Simulation summary

GGA-PBEsol predicts that the band of the bend of GeH bonded to Ge and two Si (2 modes per cell) at the reacting site after the step GeH4(g) → GeH3* + H* (at two bonded surface atoms (bare Ge and bare Ge)) on otherwise H-covered Si(110) (1.3 nm² cell) (remark: the product may have lower forms) has a mean harmonic wavenumber weighted by IR intensity of 548 cm-1.
GGA-PBEsol predicts that the band of the antisymmetric Si-O stretch of O bonded to Mg and two Si (mixed with the bend of OH bonded to Si; 2 modes per cell) at the reacting site before the step Mg-O-H* + HfCl4 → Mg-O-HfCl3* + HCl (earlier: MgCp2 binds at O-H and loses Cp as CpH, then H2O replaces the grafted group's Cp with OH, releasing CpH) on low-cristobalite SiO2(101) (single-silanol coverage: 4.9 nm⁻²) (lateral cell size 1.6 nm²) (remark: such values missed their lab check in r2SCAN+rVV10; other bonds also changed, which the equation doesn't show) has a mean harmonic wavenumber weighted by IR intensity of 967 cm-1.
HSE06 at r2SCAN's lattice gives Be on Ga's site next to a vacancy of O in β-Ga2O3 (C2/m) (charge +1, at a 4-fold site of Ga and a 3-fold site of O, Cs symmetry, local vibrational mode: the 2nd highest of 2) (remark: its lab check passed, but had no case like this) a harmonic frequency of 912 cm-1.
r2SCAN+rVV10 predicts that the band of the bend of OH bonded to two Hf (mixed with the rock of CH3 bonded to Si; the lower in wavenumber of 2 such; 2 modes per cell) at the reacting site after the step O-H* + SiMe3(NMe2) → O-SiMe3* + HNMe2 on amorphous HfO2 slab bearing 6.7 OH per square nanometer of surface (lateral cell size 1.2 nm²) (remark: such values missed their lab check in r2SCAN+rVV10; one small patch, and a learned potential made the glass; the product may have lower forms) has a mean harmonic wavenumber weighted by IR intensity of 769 cm-1 and a harmonic frequency with H replaced by D of 592 cm-1.
rev-vdW-DF2 gives the band of the bend of CH bonded to two C, Pt and Ru (the 8th highest in wavenumber of 8 such; 2 modes per cell) at the reacting site after the step Pt(MeCp)Me3 → C9H15Pt* + H* (Pt(MeCp)Me3 dissociates at a C-H bond of the ring's methyl) on bare Ru(0001) (1.0 nm² cell) (remark: such values missed their lab check in r2SCAN+rVV10; the product may have lower forms) a mean harmonic wavenumber weighted by IR intensity of 711 cm-1.
r2SCAN+rVV10 predicts that a gain peak (mostly the antisymmetric N-C stretch of CH3 bonded to N) in the infrared difference spectrum (after less before, reacting groups only, field normal to the surface, 20 cm-1 line width) of the step N-H* + Hf(NMe2)4 → N-Hf(NMe2)3* + HNMe2 on amorphous Si3N4 with 4.3 NH2 and 4.3 NH per nm² (1.2 nm² cell) (remark: such values missed their lab check in r2SCAN+rVV10; one small patch, and a learned potential made the glass; the product may have lower forms) has a harmonic vibrational frequency of 1166 cm-1.
rev-vdW-DF2 gives the band of the antisymmetric deformation of CH3 bonded to Si (mixed with the antisymmetric deformation of CH3 bonded to N; umbrella of CH3 bonded to N; 7 modes per cell) at the reacting site after the step SiMe3(NMe2) → SiMe3* + NMe2* on clean Cu(111) (lateral cell size 0.9 nm²) (remark: such values missed their lab check in r2SCAN+rVV10; the product may have lower forms) a mean harmonic wavenumber weighted by IR intensity of 1391 cm-1.
r2SCAN+rVV10 gives the band of the bend of OH bonded to Ga (mixed with the bend of OH bonded to two Zn; one mode per cell) at the reacting site after the step O-H* + O-ZnEt* → (O)2Zn* + C2H6 (earlier: ZnEt2 binds at O-H and loses Et as C2H6) on amorphous InGaZnO4 slab bearing 6.9 OH per square nanometer of surface (lateral cell size 1.2 nm²) (remark: such values missed their lab check in r2SCAN+rVV10; one small patch, and a learned potential made the glass; the product may have lower forms) a harmonic vibrational frequency of 825 cm-1.
RPBE at r2SCAN's lattice predicts that F on O's site next to Si on Hf's site in HfZrO4 (Pc) (polar orthorhombic phase, Hf and Zr in alternate (001) planes, charge +1, at a 3-fold site of O, C1 symmetry, local vibrational mode: the 3rd highest of 3, mostly of atoms other than the defect's Si and F) (remark: its lab check passed, but had no case like this) has a harmonic frequency of 833 cm-1.
r2SCAN+rVV10 gives the band of the symmetric Mo-F stretch of F bonded to Mo (one mode per cell) at the reacting site after the step O-H* + O-MoF5* → (O)2MoF4* + HF (earlier: MoF6 binds at O-H and loses F as HF) on hydroxylated α-Al2O3(0001), with 15.3 bridging OH per nm² (1.4 nm² cell) (remark: such values missed their lab check in r2SCAN+rVV10; the product may have lower forms; less sure, as it couples to atoms that were held) a harmonic vibrational frequency of 624 cm-1.
GGA-PBEsol gives the band of the rock of CH3 bonded to Si (the highest in wavenumber of 3 such; 3 modes per cell) at the reacting site after the step SiMe3(NMe2) → SiMe3* + NMe2* on bare GaN(10-10) (1.0 nm² cell) (remark: the product may have lower forms) a mean harmonic wavenumber weighted by IR intensity of 808 cm-1.
r2SCAN meta-GGA gives a F–O defect pair (F_i–O_i) in diamond-cubic Ge (Fd-3m) (at the measured lattice, charge -1, Cs symmetry, local vibrational mode: the 2nd highest of 2) (remark: the cell may be too small) a harmonic frequency of 478 cm-1, a vibrational wavenumber in the harmonic approximation using a cell with 64 sites and a single k point of 475 cm-1 and an ω_harm (¹⁶O→¹⁸O at defect O) of 459 cm-1.